the gas-phase reaction MoCl5 + cyclo[OSiH2OSiH2OSiH2OSiH2] → Mo(OSiH2OSiH2OSiH2OSiH2Cl)Cl4, second reactant: a molecular model of a siloxane ring of four Si; surface modeled: silica | PW6B95-D3(BJ)//ωB97X-D3(BJ) (remark: not checked against measurements; the new group bends back onto the metal, which a surface may not allow) | heat of reaction ΔH at 298 K -55.7 kJ mol⁻¹